Within HSE06 ΔSCF on r2SCAN+rVV10 geometries, a C atom (in C9H17N2Zr; bonded to H, 2 C and Zr; one of 5 alike) of the adsorbed product of the step ZrCp(NMe2)3 → Zr(C5H5)(NMe2)2* + NMe2* on bare monoclinic HfO2(-111) (coverage 0.76 per nm²) (remark: its lab check passed, but had no case like this; the product may have lower forms) is found to have a C 1s core ionization energy (relative to the vacuum level of the surface with no adsorbate, calibrated using one experimental peak) of 290.32 eV.
A C atom (in C6H15O6Si; bonded to H, 2 O and C) of the adsorbed product of the step O-Si(OEt)3* + O3 → O-Si(OEt)2(OCHMe-OOOH)* (earlier: Si(OEt)4 binds at O-H and loses OEt as EtOH) on α-cristobalite SiO$_2$(101) slab with single (Q3) silanols at a coverage of 4.9 nm⁻² (areal coverage of 0.61 per square nanometer) was studied in HSE06 ΔSCF on r2SCAN+rVV10 geometries (remark: its lab check passed, but had no case like this; the product may have lower forms), where its C 1s core ionization energy (relative to the vacuum level of the surface with no adsorbate, calibrated using one experimental peak) equals 294.25 eV.
Within HSE06 ΔSCF on r2SCAN+rVV10 geometries, a C atom (bonded to H, O and 2 C; one of 4 alike) of intact adsorbed Hf(OiPr)4 on a-Al$_2$O$_3$ (7.2 OH/nm²) (areal coverage of 0.45 per square nanometer) (remark: its lab check passed, but had no case like this; one small patch, and a learned potential made the glass; the surface is metastable, as it has a lower form) is found to have a C 1s core ionization energy (relative to the vacuum level of the surface with no adsorbate, calibrated using one experimental peak) of 291.03 eV.
A C atom (in C8H13Pt; bonded to 3 H and Pt, and to 2 Ta of the surface) of reacted Pt(MeCp)Me3 (split into C8H13Pt (on Ta) and CH3 (on Ta)) on clean Ta(110) surface (areal coverage of 0.81 per square nanometer) was studied in r2SCAN ΔSCF on r2SCAN+rVV10 geometries (remark: its lab check passed, but had no case like this; other products may be lower), where its BE(C 1s) relative to the Fermi edge with single-line experimental calibration equals 283.99 eV.
A C atom (bonded to 2 H, C and S) of intact adsorbed EtSH on clean (11$\bar{2}$0) surface of the 4H polytype of SiC (areal coverage of 0.93 per square nanometer) was studied in r2SCAN ΔSCF on r2SCAN+rVV10 geometries (remark: its lab check passed, but had no case like this; at best metastable, as a reacted form is lower; less sure, as electrons probably drifted into a level that the hole pulls down), where its C 1s core ionization energy (relative to the vacuum level of the surface with no adsorbate, calibrated using one experimental peak) equals 291.21 eV, its ΔBE(C 1s) vs. the substrate peak equals 3.41 eV and its screening component of the substrate-referenced carbon 1s binding-energy shift equals 1.13 eV.
Within HSE06 ΔSCF on r2SCAN+rVV10 geometries, a C atom (in C2H6Al; bonded to 3 H and Al; one of 2 alike) of the adsorbed product of the step S-H* + AlMe3 → S-AlMe2* + CH4 on Ge(100)-(2×1), with one SH and one H on each dimer, and every SH on the same side of the row (coverage 0.78 per nm²) (remark: its lab check passed, but had no case like this; the product may have lower forms) is found to have a C 1s core ionization energy (relative to the vacuum level of the surface with no adsorbate, calibrated using one experimental peak) of 288.13 eV.
Within PBEsol ΔSCF on r2SCAN+rVV10 geometries, a C atom (in C8H21N2Si; bonded to 3 H and C; one of 5 alike) of reacted SiH2(NHtBu)2 (split into C8H21N2Si (on Cu and O) and OH (with O from the slab, with no bond to the surface)) on bare Cu$_2$O(111) surface (areal coverage of 0.81 per square nanometer) (remark: its lab check passed, but had no case like this; another termination may be more stable; the surface is metastable, as it has a lower form; includes a rearrangement of the slab; other products may be lower) is found to have a C 1s core ionization energy (relative to the vacuum level of the surface with no adsorbate, calibrated using one experimental peak) of 289.69 eV.
Within HSE06 ΔSCF on r2SCAN+rVV10 geometries, a C atom (in C12H9Co2O6; bonded to 2 C and 2 Co) of reacted dicobalt hexacarbonyl tert-butylacetylene (split into C12H9Co2O6 (on N and Si) and H (on N)) on bare (0001) face of beta-Si$_3$N$_4$ (areal coverage of 0.67 per square nanometer) (remark: its lab check passed, but had no case like this; the surface is metastable, as it has a lower form; other products may be lower) is found to have a C 1s core ionization energy (relative to the vacuum level of the surface with no adsorbate, calibrated using one experimental peak) of 289.51 eV.